Simulation summary

- SrMgPd2Ga (I-4m2): mBEEF DOS near E_F (about ±0.2 eV) 0.442 states/eV per atom
- RbCaVI2Cl4 (C2): DFT (PBEsol) volume 33.1 Å3/atom